First-principles data

[r²SCAN] FeBe4Ge (space group F-43m, No. 216): bulk modulus = 159 GPa
[r²SCAN] InAuTe2 (space group I-42d, No. 122): bulk modulus = 49 GPa